Al3AsSb2 (P3m1), -3% uniaxial strain along [0001]
functional: PBEsol
lowest Γ-point phonon frequency excluding acoustic modes (imaginary reported as negative): 41.73 cm^-1
average κ_L at 300 K: 25.03 W/m·K
κ_L (⊥ c, 300 K): 28.01 W/m·K
c-axis component of the lattice thermal conductivity tensor at 300 K: 19.09 W/m·K
directionally averaged lattice thermal conductivity at 300 K without isotope scattering: 25.36 W/m·K

Al2CuTi (P-6m2)
functional: r2SCAN
lowest Γ-point phonon frequency excluding acoustic modes (imaginary reported as negative): 128.2 cm^-1
c-axis ρ_e-ph at 300 K: 88.79 uOhm cm
300 K electron mean free path: 9.793 nm

CaGaSiH (P3m1), +3% biaxial strain in the (0001) plane
functional: MACE-MPA-0 (machine-learned potential)
lowest Γ-point phonon frequency excluding acoustic modes (imaginary reported as negative): 134.7 cm^-1

NbAlC (P4/nmm)
functional: PET-MAD-S 1.6 (machine-learned potential)
lowest Γ-point phonon frequency excluding acoustic modes (imaginary reported as negative): 148.2 cm^-1